Calculated properties

We ran PBE+D3(BJ) on a sheet of LuVAs2Cl2 (Pm) (1 layer) and found that its mean distance to the nearest neighbour is 2.450 Å, its height between the outermost atoms is 3.622 Å, its lattice constant a is 3.524 Å and its lattice constant b is 6.314 Å.

When a two-dimensional (2D) nanosheet of rhombohedral WSTe (R3m, #160) (1L nanosheet) is calculated with LDA (remark: doubtful), the ionization energy is 5.94 eV.

We ran r2SCAN on SnSiO4 (I-4) and found that its formation energy is -2.21 eV per atom.

We ran PBEsol on rutile molybdenum dioxide and found that its density of states within about 0.2 eV of the Fermi level is 0.315 states/eV per atom.